{"compound": "chalcopyrite copper aluminum sulfide", "system": "point defect Mn_Cu, under the most favorable growth conditions for the defect", "method": "r²SCAN with HSE06 band edges", "formation energy (charge +1, Fermi level at VBM) [eV]": -0.87}
{"compound": "bixbyite indium sesquioxide", "system": "point defect Fe_In, lattice site 8a (0 0 0), growth environment most favourable for its incorporation", "method": "r²SCAN with HSE06 band edges", "formation energy (charge +1, Fermi level at VBM) [eV]": -0.78}
{"compound": "Sc2GeSe4", "space_group": "Fd-3m", "system": "Mn on Ge's site, in the growth that favours it most", "method": "r²SCAN+rVV10 with HSE06 band edges", "remark": "Its formation energy is below zero at every Fermi level, so either the crystal takes up this defect in bulk, or a competing phase that would limit it isn't listed", "formation energy (charge 0, Fermi level at VBM) [eV]": -0.56}
{"compound": "ordered Mg0.2Cd0.8S", "space_group": "R3m, rhombohedral", "system": "point defect Mn_Mg, under the most favorable growth conditions for the defect", "method": "r²SCAN+rVV10 with HSE06 band edges", "formation energy (charge 0, Fermi level at VBM) [eV]": 0.01}
{"compound": "BiLaO4", "space_group": "C2/c, monoclinic", "system": "point defect La_Bi, at the chemical potentials of the host's decomposition phases", "method": "r²SCAN with HSE06 band edges", "formation energy (charge +2, Fermi level at VBM) [eV]": 0.03}
{"compound": "HfO9Si3Sr", "space_group": "P-6c2, hexagonal", "system": "point defect Si_Hf, under the most favorable growth conditions for the defect", "method": "r²SCAN with HSE06 band edges", "formation energy (charge +1, Fermi level at VBM) [eV]": 0.18, "formation energy (charge 0, Fermi level at VBM) [eV]": 1.37, "formation energy (charge -2, Fermi level at VBM) [eV]": 15.03}
{"compound": "ordered Zr0.5Ti0.5O2", "space_group": "P2/c, monoclinic", "system": "point defect Ti_i, under the most favorable growth conditions for the defect", "method": "r²SCAN with HSE06 band edges", "remark": "further charges may be stable", "formation energy (charge +1, Fermi level at VBM) [eV]": -0.72}
{"compound": "Ba3Nb2O2(PO4)4", "space_group": "P-1", "system": "Ti on Nb's site, in the growth that favours it most", "method": "r²SCAN with HSE06 band edges", "formation energy (charge 0, Fermi level at VBM) [eV]": 1.67, "formation energy (charge -1, Fermi level at VBM) [eV]": 3.21}
{"compound": "BaH2O10V2Zn3", "space_group": "R-3m, rhombohedral", "system": "point defect Mn_Zn, under the most favorable growth conditions for the defect", "method": "r²SCAN with HSE06 band edges", "remark": "further charges may be stable; By its imaginary polar vibration the perfect crystal would distort at 0 K, and these numbers are for the undistorted form", "formation energy (charge 0, Fermi level at VBM) [eV]": 0.28}
{"compound": "BaHI3O9", "space_group": "P21/c", "system": "interstitial Ba, in equilibrium with the phases into which the crystal would decompose", "method": "r²SCAN with HSE06 band edges", "remark": "further charges may be stable", "formation energy (charge +2, Fermi level at VBM) [eV]": -0.58}
{"compound": "wolframite-type gallium orthotantalate", "system": "point defect Ga_i, under the most favorable growth conditions for the defect", "method": "r²SCAN with HSE06 band edges", "remark": "further charges may be stable", "formation energy (charge +1, Fermi level at VBM) [eV]": 0.73}
{"compound": "O6SbScSr2", "space_group": "P21/c, monoclinic", "system": "point defect Co_Sc, under the most favorable growth conditions for the defect", "method": "r²SCAN with HSE06 band edges", "remark": "further charges may be stable", "formation energy (charge +4, Fermi level at VBM) [eV]": -1.52, "formation energy (charge +2, Fermi level at VBM) [eV]": -1.31, "formation energy (charge +1, Fermi level at VBM) [eV]": -0.64}
{"compound": "Na3AsS3", "space_group": "P213", "system": "interstitial As, in the growth that favours it most", "method": "r²SCAN with HSE06 band edges", "remark": "further charges may be stable", "formation energy (charge +3, Fermi level at VBM) [eV]": -0.33}
{"compound": "ordered Hf0.25Ti0.75O2", "space_group": "P-1, triclinic", "system": "point defect Sm_Hf, under the most favorable growth conditions for the defect", "method": "r²SCAN with HSE06 band edges", "formation energy (charge 0, Fermi level at VBM) [eV]": 2.84, "formation energy (charge -1, Fermi level at VBM) [eV]": 3.81}
{"compound": "C12H10CdN2O8", "space_group": "P2/c", "system": "Cl on O's site, site 4g at 0.04 0.2 0.61, in equilibrium with the phases into which the crystal would decompose", "method": "r²SCAN+rVV10 with HSE06 band edges", "remark": "further charges may be stable", "formation energy (charge +1, Fermi level at VBM) [eV]": -0.59}
{"compound": "beta-dimagnesium silicate", "system": "point defect F_O, Wyckoff position 4e (0, 0.25, 0.78), at the chemical potential limit most favorable to the defect", "method": "r²SCAN with HSE06 band edges", "formation energy (charge +1, Fermi level at VBM) [eV]": -3.38, "formation energy (charge 0, Fermi level at VBM) [eV]": 3.15, "formation energy (charge -1, Fermi level at VBM) [eV]": 9.95}
{"compound": "CaO5Ti2", "space_group": "Pbam, orthorhombic", "system": "point defect Al_Ti, Wyckoff position 4e (0, 0, 0.24), at the chemical potential limit most favorable to the defect", "method": "r²SCAN with HSE06 band edges", "remark": "further charges may be stable", "formation energy (charge 0, Fermi level at VBM) [eV]": 1.63, "formation energy (charge -1, Fermi level at VBM) [eV]": 2.76}
{"compound": "cation-ordered wurtzite N4WZn3", "system": "point defect Zn_i, at the chemical potentials of the host's decomposition phases", "method": "r²SCAN with HSE06 band edges", "remark": "further charges may be stable", "formation energy (charge +2, Fermi level at VBM) [eV]": -0.90}
{"compound": "ordered W0.5Mo0.5O3", "space_group": "Amm2, orthorhombic", "system": "point defect Ni_W, under the most favorable growth conditions for the defect", "method": "r²SCAN with HSE06 band edges", "formation energy (charge 0, Fermi level at VBM) [eV]": 4.50, "formation energy (charge -1, Fermi level at VBM) [eV]": 6.52, "formation energy (charge -2, Fermi level at VBM) [eV]": 8.83}
{"compound": "samarium oxide fluoride", "space_group": "R-3m, rhombohedral", "system": "point defect O_F, under the most favorable growth conditions for the defect", "method": "r²SCAN with HSE06 band edges", "formation energy (charge 0, Fermi level at VBM) [eV]": 1.43}
{"compound": "Ge2MgO7Sr2", "space_group": "P-421m, tetragonal", "system": "point defect Sb_Ge, under the most favorable growth conditions for the defect", "method": "r²SCAN with HSE06 band edges", "formation energy (charge +1, Fermi level at VBM) [eV]": -1.67, "formation energy (charge 0, Fermi level at VBM) [eV]": 1.82, "formation energy (charge -1, Fermi level at VBM) [eV]": 5.77}
{"compound": "LuO2Rb", "space_group": "R-3m, rhombohedral", "system": "point defect Lu_i, under the most favorable growth conditions for the defect", "method": "r²SCAN with HSE06 band edges", "remark": "further charges may be stable", "formation energy (charge +3, Fermi level at VBM) [eV]": -2.26, "formation energy (charge +2, Fermi level at VBM) [eV]": 1.51}
{"compound": "B-tantalum(V) oxide", "system": "point defect As_Ta, under the most favorable growth conditions for the defect", "method": "r²SCAN with HSE06 band edges", "formation energy (charge +2, Fermi level at VBM) [eV]": 0.58, "formation energy (charge +1, Fermi level at VBM) [eV]": 0.97}
{"compound": "Al₃YN₄", "space_group": "Cm, monoclinic", "system": "Mn-on-Y substitution, under the most favorable growth conditions for the defect", "method": "r²SCAN with HSE06 band edges", "remark": "Its formation energy is below zero at every Fermi level, so either the crystal takes up this defect in bulk, or a competing phase that would limit it isn't listed", "formation energy (charge 0, Fermi level at VBM) [eV]": -0.99, "formation energy (charge -1, Fermi level at VBM) [eV]": 1.45}
{"compound": "CaAlTaO5", "space_group": "C2/c", "system": "Si on Al's site, in the growth that favours it most", "method": "r²SCAN with HSE06 band edges", "remark": "further charges may be stable", "formation energy (charge 0, Fermi level at VBM) [eV]": 0.68}
{"compound": "cadmium germanium nitride", "space_group": "I-42d, tetragonal", "system": "point defect Sb_Ge, at the chemical potentials of the host's decomposition phases", "method": "r²SCAN with HSE06 band edges", "remark": "further charges may be stable", "formation energy (charge +1, Fermi level at VBM) [eV]": -0.10}
{"compound": "CrVO4-type indium(III) phosphate", "system": "point defect In_i, under the most favorable growth conditions for the defect", "method": "r²SCAN with HSE06 band edges", "remark": "further charges may be stable", "formation energy (charge +1, Fermi level at VBM) [eV]": 0.08}
{"compound": "BaTiO3", "space_group": "Amm2", "system": "Mn on Ti's site, in the growth that favours it most", "method": "r²SCAN with HSE06 band edges", "remark": "By its imaginary polar vibration the perfect crystal would distort at 0 K, and these numbers are for the undistorted form", "formation energy (charge +1, Fermi level at VBM) [eV]": -0.17, "formation energy (charge 0, Fermi level at VBM) [eV]": 0.65, "formation energy (charge -1, Fermi level at VBM) [eV]": 3.02, "formation energy (charge -2, Fermi level at VBM) [eV]": 5.63}
{"compound": "BZO", "space_group": "I4/mcm, tetragonal", "system": "point defect La_Ba, under the most favorable growth conditions for the defect", "method": "r²SCAN with HSE06 band edges", "remark": "further charges may be stable", "formation energy (charge +1, Fermi level at VBM) [eV]": -3.77}
{"compound": "Bi6CaO20V4", "space_group": "P-1, triclinic", "system": "point defect Pm_Ca, under the most favorable growth conditions for the defect", "method": "r²SCAN with HSE06 band edges", "remark": "further charges may be stable", "formation energy (charge 0, Fermi level at VBM) [eV]": 0.76}
{"compound": "Ba4Hf3O10", "space_group": "I4/mmm, tetragonal", "system": "substitutional vanadium on the Hf site, Wyckoff position 4e (0, 0, 0.14), at the chemical potential limit most favorable to the defect", "method": "r²SCAN with HSE06 band edges", "formation energy (charge +1, Fermi level at VBM) [eV]": -1.77, "formation energy (charge 0, Fermi level at VBM) [eV]": 0.56, "formation energy (charge -1, Fermi level at VBM) [eV]": 3.83, "formation energy (charge -2, Fermi level at VBM) [eV]": 7.99}
{"compound": "La3GaO6", "space_group": "Cmc21", "system": "Ga on La's site, site 8b at 0.19 0.39 0.04, in the growth that favours it most", "method": "r²SCAN with HSE06 band edges", "remark": "further charges may be stable", "formation energy (charge +1, Fermi level at VBM) [eV]": 0.81}